At the mBEEF level, the (100) surface of LaPtPdGa2 (space group P4/nmm, #129) (t_film = 8.6 Å) shows a near-Fermi-level density of states (DOS, window half-width ≈ 0.2 eV) of 0.658 states/eV per atom.

At the r2SCAN level, a (10-10) film of BaGa5 (about 8 Å thick, with Au for the outermost Ga) (remark: doubtful) shows a near-Fermi-level density of states (DOS, window half-width ≈ 0.2 eV) of 0.474 states/eV per atom.

At the HSE06 level, the (110) surface of Y2Pt6Si (space group C2/m, #12) (t_film = 9.5 Å) shows a near-Fermi-level density of states (DOS, window half-width ≈ 0.2 eV) of 0.365 states/eV per atom.

At the HSE06 level, a (100) film of AuIn8Bi2 (film thickness ~8 Å, plane indexed on the ordered lattice, Ga replacing the outermost In atoms) shows a near-Fermi-level density of states (DOS, window half-width ≈ 0.2 eV) of 0.435 states/eV per atom.

At the OFR2 level, Nb4V2Mo3 (space group P-3m1, #164) shows a near-Fermi-level density of states (DOS, window half-width ≈ 0.2 eV) of 1.065 states/eV per atom.

At the MGGAC level, a (010) film of La2SnSe (approximately 12 Å thick, indexed in the unit cell of the ordered structure) shows a near-Fermi-level density of states (DOS, window half-width ≈ 0.2 eV) of 0.442 states/eV per atom.

At the PBEsol level, the (110) surface of TiPdAu (space group I4mm) (9.4 Å film) shows a near-Fermi-level density of states (DOS, window half-width ≈ 0.2 eV) of 0.710 states/eV per atom.

According to vdW-DF3-opt1, the (100) surface of BaSc2As2 (space group I4/mmm, #139) (t_film = 6.6 Å) has a near-Fermi-level density of states (DOS, window half-width ≈ 0.2 eV) of 1.304 states/eV per atom.

At the PBEsol level, Ta2CN (space group P-6m2, #187) shows a near-Fermi-level density of states (DOS, window half-width ≈ 0.2 eV) of 0.497 states/eV per atom and a mean magnitude of the group velocity on the Fermi surface of 4.038 10⁵ m/s.

According to PBEsol, the (100) surface of NpAsS (space group P4/nmm, #129) (t_film = 5.7 Å) has a near-Fermi-level density of states (DOS, window half-width ≈ 0.2 eV) of 2.135 states/eV per atom, a spin polarization near the Fermi level of 95.67 % and a maximum atom-resolved spin moment of 3.213 Bohr magnetons.

According to r2SCAN, a sheet of Ni2AsSe2 (space group P6_3/mmc, #194) (1L nanosheet) has a near-Fermi-level density of states (DOS, window half-width ≈ 0.2 eV) of 0.450 states/eV per atom.

According to r2SCAN, the (110) surface of Y4RuPt3 (space group P4/mmm) (9.7 Å film) (remark: doubtful) has a near-Fermi-level density of states (DOS, window half-width ≈ 0.2 eV) of 0.558 states/eV per atom.

According to r2SCAN, MoMnFeAl (space group F-43m, #216) has a near-Fermi-level density of states (DOS, window half-width ≈ 0.2 eV) of 0.274 states/eV per atom, a mean magnitude of the group velocity on the Fermi surface of 2.118 10⁵ m/s, a Voigt–Reuss–Hill shear modulus of 142.6 GPa, a VRH Young's modulus of 359.4 GPa, an elastic constant C11 of 439.0 GPa and an elastic constant C12 of 155.7 GPa.

At the LDA level, the (111) surface of Sc6Sn2N (space group Fm-3m, #225) (t_film = 15.4 Å) shows a near-Fermi-level density of states (DOS, window half-width ≈ 0.2 eV) of 1.230 states/eV per atom.

At the optB88-vdW level, the (010) surface of Zr2IrZn (space group P2_1/m, #11) (t_film = 8.6 Å) shows a near-Fermi-level density of states (DOS, window half-width ≈ 0.2 eV) of 0.686 states/eV per atom.

At the PBEsol level, a (110) film of Mg4In3Ga2 (approximately 8 Å thick, indexed in the unit cell of the ordered structure) shows a near-Fermi-level density of states (DOS, window half-width ≈ 0.2 eV) of 0.408 states/eV per atom.